Simulation summary

Formula, System, Functional, Remark, Molecular adsorption energy (negative if bound) [eV]
pristine Ru(0001), "methoxo(methyl)bis(methylcyclopentadienyl)hafnium adsorbed on a full inhibitor layer of trimethoxy(propyl)silane (bound by Si(nPr)(OMe)3 → SiC6H15O3* + ½ H2; 1.9 per nm²), 1.57 nm² of surface per supercell", rev-vdW-DF2//r2SCAN+rVV10, not checked against measurements, -0.67